{"formula": "amorphous InGaZnO₄ (a-InGaZnO₄)", "case": "O atom (bonded to 1 In, 1 Ga and 2 Zn; 3.75 Å from the defect) at interstitial H (charge +1; as a hydroxyl; nearest metals Zn at 2.5 Å, In at 2.6 Å, Ga at 3.0 Å, In at 3.0 Å and In at 3.2 Å)", "xc": "HSE06 on r2SCAN geometries", "remark": "such values missed their lab check; a learned potential made the glass; includes a lasting rearrangement of the glass", "C_Q(¹⁷O) [MHz]": -2.40}